DFT results

formula & symmetry & case & theory & remark & result \\
\hline
Ca$_2$LaYIn$_4$Si$_4$ & C2/m & - & MACE-MPA-0 (machine-learned potential) & without LO-TO splitting & top optical phonon 298 cm-1 \\
Ta$_4$FeP & P4/mcc & +1.2% biaxial strain in the (001) plane & r2SCAN meta-GGA & - & volume 15.8 Å³/atom \\
Sr$_2$In$_6$Ga & P$\bar{3}$m1 & - & r2SCAN meta-GGA & - & calculated band gap 0.00 eV \\
Zn$_2$Ge$_2$Sb$_3$P & C2 & - & r2SCAN meta-GGA & - & volume 26.1 Å³/atom \\